Within r2SCAN + spin-orbit coupling, holes in Ba3SnP3 (P21/c) (remark: The undoped crystal's own electrons and holes change the coefficient by 10 μV/K or more up to 10¹⁸ per cm³ at 900 K, and the second set's often at heavier doping and lower temperature too. Those values hang on the gap, and on giving electrons and holes the same relaxation time. r2SCAN usually makes a gap too narrow. HSE06 gives these bands a gap of 1.37 eV) is found to have a Seebeck coefficient S at T = 300 K and doping concentration 1e+21 cm⁻³ of 29 μV K⁻¹.
Within r2SCAN + spin-orbit coupling, holes in C4H5LiO2 (C2/c) is found to have a Seebeck coefficient S at T = 300 K and doping concentration 1e+21 cm⁻³ of 69 μV K⁻¹.
Within r2SCAN + spin-orbit coupling, electrons in Ta2PtSe7 (C2/m) (remark: The undoped crystal's own electrons and holes change the coefficient by 10 μV/K or more up to 10²⁰ per cm³ at 300 K, up to 10²¹ at 600 K and up to 10²¹ at 900 K, and the second set's often at heavier doping and lower temperature too. Those values hang on the overlap, and on giving electrons and holes the same relaxation time. r2SCAN can close a real gap) is found to have a Seebeck coefficient S at T = 300 K and doping concentration 1e+18 cm⁻³ of -7 μV K⁻¹, a Seebeck coefficient S at T = 300 K and doping concentration 1e+19 cm⁻³ of -7 μV K⁻¹ and a Seebeck coefficient S at T = 300 K and doping concentration 1e+20 cm⁻³ of -4 μV K⁻¹.